{"formula": "YBaTe2F", "sg": "P4/mmm", "xc": "r²SCAN+SOC", "valence-band spin-splitting energy [meV]": 0.00, "k-linear spin-splitting coefficient of the valence band [eV Å]": 0.00, "conduction-band spin splitting [meV]": 0.00, "conduction-band spin-splitting constant α [eV Å]": 0.00}
{"formula": "C16H16NO2Ru", "sg": "P-1", "xc": "r²SCAN+SOC", "valence-band spin-splitting energy [meV]": 0.00, "k-linear spin-splitting coefficient of the valence band [eV Å]": 0.00, "conduction-band spin splitting [meV]": 0.00, "conduction-band spin-splitting constant α [eV Å]": 0.00}
{"formula": "Cs2GeCl5F", "sg": "I4mm", "xc": "r²SCAN+SOC", "valence-band spin-splitting energy [meV]": 0.00, "conduction-band spin splitting [meV]": 0.00}
{"formula": "PdSe2Br6", "sg": "P-1", "xc": "r²SCAN+SOC", "valence-band spin-splitting energy [meV]": 0.00, "k-linear spin-splitting coefficient of the valence band [eV Å]": 0.00, "conduction-band spin splitting [meV]": 0.00, "conduction-band spin-splitting constant α [eV Å]": 0.00}
{"formula": "Cd3TeSe2", "sg": "Fdd2", "xc": "r²SCAN+SOC", "valence-band spin-splitting energy [meV]": 0.00, "conduction-band spin splitting [meV]": 0.00}
{"formula": "YScSe3", "sg": "Cmcm", "xc": "r²SCAN+SOC", "valence-band spin-splitting energy [meV]": 0.00, "k-linear spin-splitting coefficient of the valence band [eV Å]": 0.00, "conduction-band spin splitting [meV]": 0.00, "conduction-band spin-splitting constant α [eV Å]": 0.00}
{"formula": "tetragonal calcium tungstate", "xc": "r²SCAN+SOC", "valence-band spin-splitting energy [meV]": 0.00, "k-linear spin-splitting coefficient of the valence band [eV Å]": 0.00, "conduction-band spin splitting [meV]": 0.00, "conduction-band spin-splitting constant α [eV Å]": 0.00}
{"formula": "CdIBr", "sg": "P3m1", "xc": "r²SCAN+SOC", "valence-band spin-splitting energy [meV]": 0.00, "conduction-band spin splitting [meV]": 0.00, "conduction-band spin-splitting constant α [eV Å]": 0.22}
{"formula": "beta-Li2TiO3", "sg": "C2/c", "xc": "r²SCAN+SOC", "valence-band spin-splitting energy [meV]": 0.00, "k-linear spin-splitting coefficient of the valence band [eV Å]": 0.00, "conduction-band spin splitting [meV]": 0.00, "conduction-band spin-splitting constant α [eV Å]": 0.00}
{"formula": "Pa2SrCs2S7", "sg": "I4/mmm", "xc": "r²SCAN+SOC", "valence-band spin-splitting energy [meV]": 0.00, "k-linear spin-splitting coefficient of the valence band [eV Å]": 0.00, "conduction-band spin splitting [meV]": 0.00, "conduction-band spin-splitting constant α [eV Å]": 0.00}
{"formula": "RbAgSeO4", "sg": "P63", "xc": "r²SCAN+SOC", "valence-band spin-splitting energy [meV]": 3, "conduction-band spin splitting [meV]": 0.00}
{"formula": "Ti3La4O12", "sg": "P-1", "xc": "r²SCAN+SOC", "valence-band spin-splitting energy [meV]": 0.00, "k-linear spin-splitting coefficient of the valence band [eV Å]": 0.00, "conduction-band spin splitting [meV]": 0.00, "conduction-band spin-splitting constant α [eV Å]": 0.00}
{"formula": "InZnTlS3", "sg": "P21/m", "xc": "r²SCAN+SOC", "valence-band spin-splitting energy [meV]": 0.00, "k-linear spin-splitting coefficient of the valence band [eV Å]": 0.00, "conduction-band spin splitting [meV]": 0.00, "conduction-band spin-splitting constant α [eV Å]": 0.00}
{"formula": "TaAsO4", "sg": "Pnna", "xc": "r²SCAN+SOC", "valence-band spin-splitting energy [meV]": 0.00, "k-linear spin-splitting coefficient of the valence band [eV Å]": 0.00, "conduction-band spin splitting [meV]": 0.00, "conduction-band spin-splitting constant α [eV Å]": 0.00}
{"formula": "RbSb(AsO4)2", "sg": "P-3", "xc": "r²SCAN+SOC", "valence-band spin-splitting energy [meV]": 0.00, "k-linear spin-splitting coefficient of the valence band [eV Å]": 0.00, "conduction-band spin splitting [meV]": 0.00, "conduction-band spin-splitting constant α [eV Å]": 0.00}
{"formula": "K4CdF6", "sg": "R-3c", "xc": "r²SCAN+SOC", "valence-band spin-splitting energy [meV]": 0.00, "k-linear spin-splitting coefficient of the valence band [eV Å]": 0.00, "conduction-band spin splitting [meV]": 0.00, "conduction-band spin-splitting constant α [eV Å]": 0.00}
{"formula": "GaIn2TlBr4", "sg": "P2/m", "xc": "r²SCAN+SOC", "valence-band spin-splitting energy [meV]": 0.00, "k-linear spin-splitting coefficient of the valence band [eV Å]": 0.00, "conduction-band spin splitting [meV]": 0.00, "conduction-band spin-splitting constant α [eV Å]": 0.00}
{"formula": "ordered K0.5Na0.5B6H6", "sg": "P1", "xc": "r²SCAN+SOC", "valence-band spin-splitting energy [meV]": 0.00, "conduction-band spin splitting [meV]": 0.00}
{"formula": "PbKCsO3", "sg": "C2/c", "xc": "r²SCAN+SOC", "valence-band spin-splitting energy [meV]": 0.00, "k-linear spin-splitting coefficient of the valence band [eV Å]": 0.00, "conduction-band spin splitting [meV]": 0.00, "conduction-band spin-splitting constant α [eV Å]": 0.00}
{"formula": "C11H11F3N2O3S", "sg": "P-1", "xc": "r²SCAN+SOC", "valence-band spin-splitting energy [meV]": 0.00, "k-linear spin-splitting coefficient of the valence band [eV Å]": 0.00, "conduction-band spin splitting [meV]": 0.00, "conduction-band spin-splitting constant α [eV Å]": 0.00}
{"formula": "C16H16CdO10S", "sg": "C2", "xc": "r²SCAN+SOC", "valence-band spin-splitting energy [meV]": 0.00, "conduction-band spin splitting [meV]": 0.00}
{"formula": "C3H5N9", "sg": "P-1", "xc": "r²SCAN+SOC", "valence-band spin-splitting energy [meV]": 0.00, "k-linear spin-splitting coefficient of the valence band [eV Å]": 0.00, "conduction-band spin splitting [meV]": 0.00, "conduction-band spin-splitting constant α [eV Å]": 0.00}
{"formula": "RbLaGeC4N8", "sg": "I-4", "xc": "r²SCAN+SOC", "valence-band spin-splitting energy [meV]": 0.00, "conduction-band spin splitting [meV]": 0.00}
{"formula": "C8H5ClN2O2", "sg": "P21/c", "xc": "r²SCAN+SOC", "valence-band spin-splitting energy [meV]": 0.00, "k-linear spin-splitting coefficient of the valence band [eV Å]": 0.00, "conduction-band spin splitting [meV]": 0.00, "conduction-band spin-splitting constant α [eV Å]": 0.00}
{"formula": "C2H2ClN3", "sg": "Pca21", "xc": "r²SCAN+SOC", "valence-band spin-splitting energy [meV]": 0.00, "conduction-band spin splitting [meV]": 0.00}
{"formula": "Pb2Cs3F7", "sg": "I4/mmm", "xc": "r²SCAN+SOC", "valence-band spin-splitting energy [meV]": 0.00, "k-linear spin-splitting coefficient of the valence band [eV Å]": 0.00, "conduction-band spin splitting [meV]": 0.00, "conduction-band spin-splitting constant α [eV Å]": 0.00}
{"formula": "C2H7N7O3", "sg": "Fdd2", "xc": "r²SCAN+SOC", "valence-band spin-splitting energy [meV]": 1, "conduction-band spin splitting [meV]": 0.00}
{"formula": "ordered AlSb0.5P0.5", "sg": "P-4m2", "xc": "r²SCAN+SOC", "valence-band spin-splitting energy [meV]": 0.00, "conduction-band spin splitting [meV]": 0.00}
{"formula": "AlScLa2O6", "sg": "P21/c", "xc": "r²SCAN+SOC", "valence-band spin-splitting energy [meV]": 0.00, "k-linear spin-splitting coefficient of the valence band [eV Å]": 0.00, "conduction-band spin splitting [meV]": 0.00, "conduction-band spin-splitting constant α [eV Å]": 0.00}
{"formula": "Ca2SrBN3", "sg": "P4/mmm", "xc": "r²SCAN+SOC", "valence-band spin-splitting energy [meV]": 0.00, "k-linear spin-splitting coefficient of the valence band [eV Å]": 0.00, "conduction-band spin splitting [meV]": 0.00, "conduction-band spin-splitting constant α [eV Å]": 0.00}
{"formula": "Ca3O6S", "sg": "Cmc21", "xc": "r²SCAN+SOC", "valence-band spin-splitting energy [meV]": 0.00, "conduction-band spin splitting [meV]": 0.00}
{"formula": "SnGeSe3", "sg": "P21/c", "xc": "r²SCAN+SOC", "valence-band spin-splitting energy [meV]": 0.00, "k-linear spin-splitting coefficient of the valence band [eV Å]": 0.00, "conduction-band spin splitting [meV]": 0.00, "conduction-band spin-splitting constant α [eV Å]": 0.00}